Calculations on interstitial C next to interstitial H in diamond cubic Si (space group Fd-3m) (charge 0, C1 symmetry) with HSE06 at r²SCAN's lattice yield a bond length C-H (at the defect, 64-site cell, one k-point) of 1.100 Å.
With RPBE, we obtain for Co substituting for Al in CuAl intermetallic (space group #12) (the 4i Al site whose nearest neighbor is Cu at 2.50 Å, cell with β = 125°) (remark: not checked against measurements) a formation energy relative to that of Co's most stable site (extreme Cu-rich limit, where a native defect costs no energy) of 1.94 eV, a formation energy relative to that of Co's most stable site (extreme Al-rich limit, where a native defect costs no energy) of 2.74 eV and a formation energy relative to that of Co's most stable site (chemical potentials midway between their two extremes) of 2.34 eV.
Calculations on substitutional In solute on the Ga site at the (0001) growth fault (I1) in gallium nitride GaN (space group #186) (charge 0) with r²SCAN yield a Bader charge of In (on the site nearest the fault plane) of 1.58 e, a distance from In to its nearest atom (on the site nearest the fault plane) of 2.106 Å, a Bader charge of In (far from the fault) of 1.58 e, a distance from In to its nearest atom (far from the fault) of 2.106 Å and a relaxation volume (far from the fault) of 7.5 Å³.
Calculations on interstitial C in monoclinic HfO2 (space group #14) (net spin 0 μB at charge +4 and 1 μB at charge +3, in a metastable form at charge +3) with r²SCAN (remark: one charge is never the lowest (negative U); such values missed their lab check) yield a relaxation energy (charge +4, from the geometry of charge +3) of 1.15 eV, a Huang Rhys factor (charge +4, from the geometry of charge +3) of 35, an effective phonon energy (charge +4, along the +4/+3 configuration coordinate) of 28 meV and an effective phonon energy (charge +3, along the +4/+3 configuration coordinate) of 26 meV.
Calculations on an O atom (of a hydroxyl; neighbours Ga at 1.96 Å (which has 4 O), In at 2.20 Å (6 O), In at 2.49 Å (6 O); H at 0.982 Å; 0.98 Å from the defect) at interstitial H (charge +1; as a hydroxyl; nearest metals Zn at 2.4 Å, Ga at 2.5 Å, Ga at 2.6 Å, In at 2.8 Å and In at 3.0 Å) in amorphous InGaZnO4 of low density (4.75 g/cm³) with LAK ΔSCF on r²SCAN geometries (remark: a learned potential made the glass; includes a lasting rearrangement of the glass; without the cell's charged background, about 0.2 eV higher per unit of positive charge) yield a core-level O 1s binding-energy shift (relative to its element's mean in the defect-free film) of 1.93 eV.
With rev-vdW-DF2//r²SCAN+rVV10, we obtain for the reaction [C5HF6O2]* + Hf(NMe2)4 → NMe2* + [C5HF6O2]Hf(NMe2)3* (Hf(NMe2)4 = tetrakis(dimethylamido)hafnium) at a full inhibitor layer of hexafluoroacetylacetone (enol) (bound by Hhfac → C5HO2F6* + ½ H2; 2.7 per nm²) on Cu(111) (clean surface) (1.48 nm² cell) (remark: not checked against measurements; from a constrained structure, not a true saddle) a transition-state energy (relative to the separated reactants) of 1.20 eV and an activation barrier (from the adsorbed state) of 1.70 eV.
Calculations on the step along [1-210] (that of faces tilted towards (10-10)) on the (10-11) surface of Ru (space group P63/mmc) (unreconstructed, terrace ending in a close pair of planes, one layer high, from the vicinal (40-43) surface with terraces 18.2 Å wide, lowest-energy edge termination in PBEsol, whose least coordinated atom is Ru with 8 neighbours) with GGA-PBEsol (remark: the same calculation in r2SCAN+rVV10 missed its lab check; depends on the convention for the terraces' area, here their perpendicular projection) yield a step formation energy per period of 296 meV and a step formation energy per length of 110.3 meV/Å.
With r²SCAN, we obtain for the Cu(111) (A1)/RuAl(110) (CsCl prototype) heterojunction (listed from the bottom up, matched at 12:5 surface cells, strained by up to 1.9%, each crystal's close-packed rows turned from the last one's by 5°) (remark: this method missed its lab check; an idealized interface; it has moments that may be an artifact) a work of adhesion (between the lower Cu and the upper RuAl) of 3.29 J/m².
Calculations on the gas-phase oxidative addition Rh(C2H4)2(acac) + H2O → RhH(C2H4)2(acac)(OH) (acac: acetylacetonate) with ωB97M-V//ωB97X-D3(BJ) (remark: this method missed its lab check on transition metals' reaction enthalpies) yield a reaction enthalpy at 298 K of 100.2 kJ/mol, a Gibbs energy of reaction at 100 °C and 1 bar of 147.7 kJ/mol, a Gibbs energy of reaction at 200 °C and 1 bar of 160.4 kJ/mol, a Gibbs energy of reaction at 300 °C and 1 bar of 172.9 kJ/mol and a Gibbs energy of reaction at 400 °C and 1 bar of 185.3 kJ/mol.
With r²SCAN, we obtain for C on O's site next to interstitial H in HfZrO4 (space group Pc) (polar orthorhombic phase, Hf and Zr in alternate (001) planes, charge -3, at a 4-fold site of O, C1 symmetry, atom: the defect's C, with 2 Zr and 2 Hf as neighbours) (remark: the structure may be metastable in r2SCAN) an on-site force constant (stiffest axis, with all other atoms held) of 26.9 eV/Å², an on-site force constant (middle axis, with all other atoms held) of 22.0 eV/Å² and an on-site force constant (softest axis, with all other atoms held) of 18.7 eV/Å².
Calculations on an AbA BcB CaC BcB stacked WSe2 multilayer (layer number N = 4) (sites lettered from the bottom, anions in capitals) with optB86b-vdW (remark: not checked against measurements) yield a mean electrostatic potential at layer 2's atoms minus layer 1's (from the bottom) of -40.9 mV, a mean electrostatic potential at layer 3's atoms minus layer 2's (from the bottom) of -48.8 mV and a mean electrostatic potential at layer 4's atoms minus layer 3's (from the bottom) of 39.1 mV.
Calculations on the bcc-W Σ17(223) STGB ([1-10] tilt axis) with r²SCAN (remark: not checked against measurements) yield a work of separation of 5.33 J/m².
With HSE, we obtain for the (021)-oriented twin boundary within monoclinic ZrO2 (remark: not checked against measurements; a lower structure may exist; may depend on the cell's size) a work of separation of 2.01 J/m².
With rev-vdW-DF2, we obtain for the reaction NbH3Cp2* → NbH3(Cp)* + (Cp)* on Si-terminated NbSi2(10-12) (remark: this method puts whole depositions too far uphill; the surface itself rearranges) a reaction energy (each species adsorbed separately) of -1.43 eV.
Calculations on a P–P defect pair (P(Si)–P(Si)) in beta-N4Si3 (space group #176) (charge 0, atom: P with 3 N at 1.72 to 1.77 Å, part of the defect) with r²SCAN yield a Bader charge of P (ground state) of 1.98 e.
Calculations on the gas-phase reaction W(NtBu)2(NMe2)2 + HF → W(NtBu)2F(NMe2) + HNMe2 with r²SCAN-D4//PBE0-D3(BJ) (remark: not checked against measurements; the reactants first form a complex; the barrier from the reactants' complex may be much higher) yield an activation enthalpy at 298 K (one step, from separated reactants) of -36.6 kJ/mol.